Calculated properties

crystal	symmetry	theory	result
RbKBr2	R-3m	r²SCAN+SOC	formation energy -2.08 eV/atom
YAgSSe	Cmm2	r2SCAN	static dielectric constant 17.3